According to HSE06, a (110)-oriented Ag5Ti2 surface [I4/mmm] (thickness t = 4.1 Å) has a calculated E_gap of 0.00 eV.
According to HSE06, a (11-20)-oriented Sn2Zn2LaMg2 surface [R-3m] (thickness t = 4.7 Å) has a calculated E_gap of 0.00 eV.
At the r2SCAN level, a (100)-oriented In2ZnGeN4 surface [I-42m] (thickness t = 9.5 Å) shows a calculated E_gap of 0.00 eV.
At the RS-DDH level, Sc3LuC2F4 [Cm] shows a calculated E_gap of 2.06 eV.
According to HSEsol, NbW2S3TeSe2 [Cm] has a calculated E_gap of 0.00 eV.
According to PBEsol, a (010)-oriented Co2La6N surface [C2/m] (thickness t = 3.8 Å) has a calculated E_gap of 0.00 eV.
At the HSE06 level, a (100)-oriented GaCoFe surface [I4mm] (thickness t = 7.1 Å) shows a calculated E_gap of 0.00 eV.
At the HISS+SOC level, a (010)-oriented In3BiS6 surface [P21/m] (thickness t = 7.7 Å) shows a calculated E_gap of 2.51 eV.